First-principles data

Crystal	Symmetry	Case	Theory	Remark	Result
Sc₃Zr	#187	(112̄0) surface, film thickness 4.9 Å	r2SCAN+SOC	doubtful: it includes the strain energy of another functional's geometry	surface energy 1.38 J/m²
BaTiH₄	#166	(112̄0) surface, film thickness 3.4 Å	r²SCAN	-	density of states within about 0.2 eV of the Fermi level 0.633 states/eV per atom
BaV₂O₆	#12	(010) surface, film thickness 5.6 Å	PET-OMAD-S (machine-learned potential)	-	surface energy 0.18 J/m²
YSc₂AlN₄	#166	neutral vacant N site (next to 3 Sc and 3 Y), pure-element reservoirs, 32-atom supercell	PET-OMAD-S (machine-learned potential)	-	defect formation energy 4.07 eV